C–Tc pair (neutral atoms, isolated), lowest electronic state found, relative to the separated-atom limit by scalar-relativistic ωB97M-V (remark: not checked against measurements) -> interaction energy (1 Å apart) 27.67 eV, interaction energy (1.1 Å apart) 12.45 eV, interaction energy (1.2 Å apart) 3.702 eV, interaction energy (1.3 Å apart) -1.256 eV, interaction energy (1.4 Å apart) -3.914 eV
CO adsorbed on Si(100)-(2×1), with one NH2 and one H on each dimer, and every NH2 on the same side of the row, coverage 0.85 per nm², intact by r2SCAN+rVV10 (remark: at best metastable, as a reacted form is lower in r2SCAN+rVV10) -> net Bader charge on the adsorbate -0.01 e, vacuum level shift on adsorption 0.00 eV
the transition state in the aqueous cleavage of the Si-C bond of Si(OH)3-CH=CH2 (a cluster model of a low-k film, as made or after a plasma) by water, 3 further explicit waters, in pure water, direct path with no adduct; at this point: Si-O forms, Si-C breaks and 4 H transfers by ωB97M-V/SMD//B3LYP-D4 -> Si-C Wiberg bond order (bond to the leaving group) 0.43, intrinsic atomic orbital charge on the central Si 1.80 e, intrinsic atomic orbital charge on the leaving C -0.62 e, Si-O Wiberg bond order (forming bond) 0.57
bare W(110), MoCl5 adsorbed on a full inhibitor layer of (dimethylamino)dimethyl(octyl)silane (bound by SiMe2(nOct)(NMe2) → SiC11H26N* + CH3*; 1.3 per nm²), 1.48 nm² cell, gas at 10 Pa by transition-state theory on optB88-vdW//r2SCAN+rVV10 (remark: not checked against measurements; the inhibitors move aside, over an unknown barrier; with estimated vibrations) -> log10 of the equilibrium fractional coverage by the intact molecule, ignoring reactions (400 °C) 0.0
an isolated pair of neutral N and Ag atoms, lowest electronic state found, spin-unrestricted by scalar-relativistic r2SCAN -> net number of unpaired spins (0.45 Å apart) 2, net number of unpaired spins (0.5 Å apart) 2, net number of unpaired spins (0.6 Å apart) 2, net number of unpaired spins (0.7 Å apart) 2, net number of unpaired spins (0.8 Å apart) 2, net number of unpaired spins (0.9 Å apart) 2
the gas-phase ion-pair formation e⁻ + TiCl3(NC4H8) → TiCl3⁻ + NC4H8⁺ (rearranged) + e⁻, ligand: pyrrolidino by B2GP-PLYP-D3(BJ)//ωB97X-D3(BJ) (remark: not checked against measurements) -> thermochemical threshold energy at 0 K 6.61 eV
low quartz (SiO₂), pair made of a fluorine interstitial defect and an arsenic substitutional on silicon, charge -1, spin 1/2, about C1 symmetry, nucleus: Si with 4 O at 1.59 to 1.63 Å, 3.04 Å from the atom with the most spin by r2SCAN on HSE06 geometries (remark: this charge is never the stable one) -> net spin on the atom (in its Voronoi cell) 0.001 electrons
polar orthorhombic (Pca21) ZrO2 with Y on 6.25% of the cation sites and Ta on 6.25% of the cation sites, (001) film at +2% biaxial strain, one quasi-random Zr28Y2Ta2O64 cell by DFT (LDA) (remark: not checked against measurements) -> mean static permittivity (at fixed strain) 27.2, static permittivity normal to the film (at fixed strain) 27.4, mean optical permittivity 5.49, static permittivity along the long axis a (at fixed strain) 23.0, static permittivity along b (at fixed strain) 31.0, static permittivity along the polar axis c (at fixed strain) 27.4
gaseous Si(NEtMe)4 by PBE0-D3(BJ) -> Si-N distance (centre to ligand) 1.722 Å, intrinsic atomic orbital charge on the central Si 1.47 e, Bader charge on the central Si 3.15 e
Al-doped antipolar orthorhombic Pbca Hf₀.₅Zr₀.₅O₂ with 6.25% Al on the cation sites and 1.56% charge-compensating O vacancies on the O sites, -1% biaxial strain relative to the polar phase's (111) plane, lowest-energy orientation for this phase, one Hf₁₅Zr₁₅Al₂O₆₃ SQS cell by r2SCAN+rVV10 -> effective coordination number of Al 5.1, mean bond length of Al 1.930 Å, effective coordination number of Hf 6.8, mean bond length of Hf 2.125 Å, effective coordination number of Zr 6.7, mean bond length of Zr 2.134 Å
baddeleyite-type HfO₂, hafnium monovacancy, charge -3, spin 1/2, about C1 symmetry, nucleus: Hf with 7 O at 2.05 to 2.25 Å, 4.05 Å from the atom with the most spin by DD-PBE0 on HSE06 geometries (remark: this charge is never the stable one) -> net spin on the atom (in its Voronoi cell) 0.006 electrons
the gas-phase reaction Hf(iPr)(NMe2)3 → Hf(NMe2)3 + iPr by a collision-limit estimate on ωB97M(2)//PBE0-D3(BJ) (remark: not checked against measurements) -> log10 of an upper bound on the high-pressure rate constant in s⁻¹ (200 °C) -13.1, log10 of an upper bound on the high-pressure rate constant in s⁻¹ (300 °C) -7.4, log10 of an upper bound on the high-pressure rate constant in s⁻¹ (400 °C) -3.4
an isolated pair of neutral Li and Ti atoms, lowest electronic state found, relative to the separate atoms by scalar-relativistic LDA (remark: not checked against measurements) -> interaction energy (0.07 Å apart) 8446.0 eV, interaction energy (0.1 Å apart) 5006.9 eV, interaction energy (0.125 Å apart) 3533.9 eV, interaction energy (0.15 Å apart) 2625.6 eV, interaction energy (0.2 Å apart) 1590.1 eV, interaction energy (0.25 Å apart) 1025.4 eV
the gas-phase reaction MoEt6 + NH3 → MoEt5(NH2) + C2H6 by transition-state theory on PBE0-D3(BJ) (remark: not checked against measurements; the barrier from the reactants' complex may be much higher) -> log10 of the rate per molecule in s⁻¹ under 100 Pa of the co-reactant (200 °C) -7.8, log10 of the rate per molecule in s⁻¹ under 100 Pa of the co-reactant (300 °C) -6.0, log10 of the rate per molecule in s⁻¹ under 100 Pa of the co-reactant (400 °C) -4.7
atomic H adsorbed on bare TiN(111), ending in Ti, coverage of 1.08 × 10¹⁴ cm⁻² by r2SCAN+rVV10 (remark: this method missed its lab check; the slab's magnetism is unchecked; the slab's magnetism is probably much exaggerated) -> adsorption energy (negative if bound) -3.70 eV, adsorption energy (against half a free H2 molecule) -1.36 eV
amorphous InGaZnO₄, 12 O atoms (those within 4 Å of the defect) at an O vacancy (charge +2; the missing O was bonded to 2 In and 2 Zn; nearest metals Zn at 2.2 Å, In at 2.4 Å, In at 2.4 Å, Ga at 3.0 Å and Zn at 3.5 Å) by DFT-r2SCAN (remark: not checked against measurements; a learned potential made the glass; includes a lasting rearrangement of the glass; without the cell's charged background, about 0.2 eV higher per unit of positive charge) -> mean initial-state O 1s binding-energy shift (relative to the same atoms without the defect) 0.17 eV
bare Cu(111) slab, Cl atom (in ClZn; bonded to Zn) of reacted ZnCl2 (split into ClZn (on Cu) and Cl (on Cu)), coverage 1.14 × 10¹⁴ cm⁻² by r2SCAN ΔSCF on r2SCAN+rVV10 geometries (remark: not checked against measurements; other products may be lower) -> initial-state part of the Cl 2p3/2 shift (relative to Cl bonded to Zn in gaseous ZnCl2, after adding the adsorbate-free surface's work function) -1.35 eV
PdSe (P4₂/m, tetragonal), r²SCAN geometry by DFT-PBEsol (remark: its Fermi surface is small, so slight doping could change this greatly; it has a gap, or nearly one, in some functional, so may be no metal) -> product ρλ of resistivity and mean free path (constant mean free path, along a) 269 ×10⁻¹⁶ Ω m², product ρλ of resistivity and mean free path (constant mean free path, along c) 244 ×10⁻¹⁶ Ω m², product ρλ of resistivity and mean free path (constant mean free path, from the conductivity's mean over directions) 260 ×10⁻¹⁶ Ω m²
Ir (Fm-3m, cubic), free-standing 0.63 nm diameter [110] nanowire, 6 atoms per period by RPBE on rescaled r2SCAN geometries (remark: not checked against measurements; the relaxation wasn't fully converged) -> excess energy over the bulk crystal (0 K) 1.454 eV/atom, excess energy per nominal surface area (0 K) 2.53 J/m²
polar orthorhombic (Pca21) HfO₂ with La on 6.25% of the cation sites and compensating vacancies on 1.56% of the O sites, (001) growth plane, -2% biaxial strain, disorder represented by a single quasi-random Hf₃₀La₂O₆₃ supercell by r2SCAN+rVV10 -> volume per cation site 32.89 Å³, mean polar displacement of the anions from their fluorite sites 0.292 Å, mean in-plane stress (positive if tensile) -9.3 GPa
first intermediate in the aqueous cleavage of the Si-O bond of Si(OSiH3)2(OH)-OSiH3 (a cluster model of SiO2) by two HF, 3 further explicit waters, etchant at 1 mol/L, its parts already together, associative path; at this point: adduct by B3LYP-D4/C-PCM -> Si-O distance (bond to the leaving group) 1.770 Å, Si-F distance (new bond) 1.746 Å, angle between the new bond and the bond to the leaving group 178 degrees
an adlayer of SiH on Si-terminated C49-TiSi2(021) (axes a < c < b), 1.36 nm² cell by RPBE//rev-vdW-DF2 (remark: not checked against measurements; the surface itself rearranges) -> mean formation energy per adsorbate (11.1 per nm², against SiH4(g) and H2(g)) 0.01 eV
a-InGaZnO (In:Ga:Zn = 3:1:2), O atom (neighbours Zn at 1.97 Å (which has 4 O), Zn at 1.99 Å (5 O), Zn at 2.00 Å (4 O), Ga at 2.04 Å (5 O)), pristine structure from quench run 2 by LAK ΔSCF on r2SCAN geometries (remark: not checked against measurements; a learned potential made the glass) -> core-level O 1s binding-energy shift (relative to its element's mean in the defect-free film) -0.63 eV
amorphous In-Zn oxide (In:Zn = 1:3), O atom (neighbours Zn at 1.90 Å (which has 4 O), Zn at 2.04 Å (4 O), In at 2.14 Å (5 O), In at 2.19 Å (6 O)), defect-free, quenched sample 2, 1 eV broadening, energy scale calibrated to ZnO's measured peak by LAK with a full core hole on r2SCAN geometries (remark: not checked against measurements; a learned potential made the glass) -> peak cross-section of the O K-edge absorption (1st of 4 peaks) 0.81 Mb, peak cross-section of the O K-edge absorption (2nd of 4 peaks) 0.96 Mb, peak cross-section of the O K-edge absorption (3rd of 4 peaks) 0.33 Mb, peak cross-section of the O K-edge absorption (4th of 4 peaks) 0.38 Mb